{"compound": "Sr2YScS4", "space_group": "P2/m, No. 10", "method": "DFT-r2SCAN", "colour CIELAB (L*)": 43, "colour CIELAB (a*)": 31, "colour CIELAB (b*)": 26, "colour CIELAB (C*)": 40}
{"compound": "scandium monotelluride (ScTe)", "space_group": "P63/mmc, No. 194", "method": "DFT-r2SCAN", "colour CIELAB (L*)": 54, "colour CIELAB (a*)": 20, "colour CIELAB (b*)": 2, "colour CIELAB (C*)": 20}
{"compound": "NbCo5", "space_group": "Cmmm, No. 65", "method": "DFT-r2SCAN", "colour CIELAB (L*)": 83, "colour CIELAB (a*)": 1, "colour CIELAB (b*)": -1, "colour CIELAB (C*)": 1}
{"compound": "Au8Zn2Sn", "space_group": "C2/m", "method": "DFT-r2SCAN", "colour CIELAB (L*)": 87, "colour CIELAB (a*)": 0.00, "colour CIELAB (b*)": 10, "colour CIELAB (C*)": 10}
{"compound": "Y4RuCd", "space_group": "F-43m, No. 216", "method": "DFT-r2SCAN", "colour CIELAB (L*)": 80, "colour CIELAB (a*)": -4, "colour CIELAB (b*)": -1, "colour CIELAB (C*)": 4}
{"compound": "NiIr2", "space_group": "Immm", "method": "DFT-r2SCAN", "colour CIELAB (L*)": 89, "colour CIELAB (a*)": 0.00, "colour CIELAB (b*)": 2, "colour CIELAB (C*)": 2}
{"compound": "Y2Rh3Ir3B4", "space_group": "P2/m, No. 10", "method": "DFT-r2SCAN", "colour CIELAB (L*)": 79, "colour CIELAB (a*)": 0.00, "colour CIELAB (b*)": 7, "colour CIELAB (C*)": 7}
{"compound": "HfTi2Se6", "space_group": "P-31m, No. 162", "method": "r²SCAN+rVV10", "colour CIELAB (L*)": 68, "colour CIELAB (a*)": 10, "colour CIELAB (b*)": 15, "colour CIELAB (C*)": 18}
{"compound": "HfTa4Mo", "space_group": "C2/m, No. 12", "method": "DFT-r2SCAN", "colour CIELAB (L*)": 77, "colour CIELAB (a*)": 3, "colour CIELAB (b*)": 4, "colour CIELAB (C*)": 5}
{"compound": "ScHf2Ni4Ge2Si2", "space_group": "Immm, No. 71", "method": "DFT-r2SCAN", "colour CIELAB (L*)": 75, "colour CIELAB (a*)": 1, "colour CIELAB (b*)": -1, "colour CIELAB (C*)": 1}
{"compound": "Pt4Cu3Si", "space_group": "I4/mmm, No. 139", "method": "DFT-r2SCAN", "colour CIELAB (L*)": 80, "colour CIELAB (a*)": 4, "colour CIELAB (b*)": 2, "colour CIELAB (C*)": 4}
{"compound": "LaRuAsO", "space_group": "P4/nmm", "method": "DFT-r2SCAN", "colour CIELAB (L*)": 72, "colour CIELAB (a*)": 5, "colour CIELAB (b*)": 9, "colour CIELAB (C*)": 10}
{"compound": "Mo2Rh3Ir3", "space_group": "Amm2", "method": "DFT-r2SCAN", "colour CIELAB (L*)": 84, "colour CIELAB (a*)": 1, "colour CIELAB (b*)": -2, "colour CIELAB (C*)": 2}
{"compound": "Ta2NbSb", "space_group": "P42/mmc, No. 131", "method": "DFT-r2SCAN", "colour CIELAB (L*)": 79, "colour CIELAB (a*)": 0.00, "colour CIELAB (b*)": -2, "colour CIELAB (C*)": 2}
{"compound": "Zr6FeAu2", "space_group": "P-62m, No. 189", "method": "DFT-r2SCAN", "colour CIELAB (L*)": 79, "colour CIELAB (a*)": 2, "colour CIELAB (b*)": 0.00, "colour CIELAB (C*)": 2}
{"compound": "Sc2RhZn3", "space_group": "R-3m, No. 166", "method": "DFT-r2SCAN", "colour CIELAB (L*)": 78, "colour CIELAB (a*)": 1, "colour CIELAB (b*)": 8, "colour CIELAB (C*)": 8}
{"compound": "La3Ni2Ge7", "space_group": "Cmmm", "method": "DFT-r2SCAN", "colour CIELAB (L*)": 79, "colour CIELAB (a*)": 3, "colour CIELAB (b*)": 3, "colour CIELAB (C*)": 4}
{"compound": "BaSrPd", "space_group": "P3m1", "method": "r²SCAN+rVV10", "colour CIELAB (L*)": 73, "colour CIELAB (a*)": 0.00, "colour CIELAB (b*)": 3, "colour CIELAB (C*)": 3}
{"compound": "LaAu2Ga2Sn", "space_group": "P-3m1, No. 164", "method": "DFT-r2SCAN", "colour CIELAB (L*)": 85, "colour CIELAB (a*)": -1, "colour CIELAB (b*)": 4, "colour CIELAB (C*)": 4}
{"compound": "Zr4Ru3Zn", "space_group": "Pmmm, No. 47", "method": "DFT-r2SCAN", "colour CIELAB (L*)": 78, "colour CIELAB (a*)": 2, "colour CIELAB (b*)": 5, "colour CIELAB (C*)": 5}
{"compound": "Ti4Ni2C", "space_group": "Fd-3m, No. 227", "method": "DFT-r2SCAN", "colour CIELAB (L*)": 76, "colour CIELAB (a*)": -2, "colour CIELAB (b*)": -9, "colour CIELAB (C*)": 9}
{"compound": "La2PtZn", "space_group": "P21/m, No. 11", "method": "DFT-r2SCAN", "colour CIELAB (L*)": 78, "colour CIELAB (a*)": 3, "colour CIELAB (b*)": 12, "colour CIELAB (C*)": 12}
{"compound": "SrGa3Al4", "space_group": "P4/mmm, No. 123", "method": "DFT-r2SCAN", "colour CIELAB (L*)": 83, "colour CIELAB (a*)": 6, "colour CIELAB (b*)": -6, "colour CIELAB (C*)": 8}
{"compound": "Y2Ni3RuSi4", "space_group": "P-4m2", "method": "DFT-r2SCAN", "colour CIELAB (L*)": 74, "colour CIELAB (a*)": 4, "colour CIELAB (b*)": 0.00, "colour CIELAB (C*)": 4}
{"compound": "Sc2MgPd4Ga", "space_group": "P4/mmm, No. 123", "method": "DFT-r2SCAN", "colour CIELAB (L*)": 70, "colour CIELAB (a*)": 4, "colour CIELAB (b*)": 9, "colour CIELAB (C*)": 10}
{"compound": "Ag4InGa", "space_group": "C2/m, No. 12", "method": "DFT-r2SCAN", "colour CIELAB (L*)": 87, "colour CIELAB (a*)": -1, "colour CIELAB (b*)": 0.00, "colour CIELAB (C*)": 1}
{"compound": "Ca2AgBi", "space_group": "P4/mmm, No. 123", "method": "r²SCAN+rVV10", "colour CIELAB (L*)": 72, "colour CIELAB (a*)": 0.00, "colour CIELAB (b*)": -1, "colour CIELAB (C*)": 1}
{"compound": "Hf3Pt12Au", "space_group": "P4/mmm, No. 123", "method": "DFT-r2SCAN", "colour CIELAB (L*)": 82, "colour CIELAB (a*)": -1, "colour CIELAB (b*)": 2, "colour CIELAB (C*)": 2}
{"compound": "TiPd5Au4", "space_group": "C2/m, No. 12", "method": "DFT-r2SCAN", "colour CIELAB (L*)": 84, "colour CIELAB (a*)": 2, "colour CIELAB (b*)": 5, "colour CIELAB (C*)": 5}
{"compound": "DyNi4P2", "space_group": "P42/mnm", "method": "DFT-r2SCAN", "colour CIELAB (L*)": 75, "colour CIELAB (a*)": 2, "colour CIELAB (b*)": 8, "colour CIELAB (C*)": 9}
{"compound": "Y2InS", "space_group": "R-3m, No. 166", "method": "r²SCAN+rVV10", "colour CIELAB (L*)": 80, "colour CIELAB (a*)": -4, "colour CIELAB (b*)": 14, "colour CIELAB (C*)": 15}
{"compound": "Ba2Pt6GaGe", "space_group": "R-3m", "method": "DFT-r2SCAN", "colour CIELAB (L*)": 76, "colour CIELAB (a*)": 4, "colour CIELAB (b*)": -3, "colour CIELAB (C*)": 5}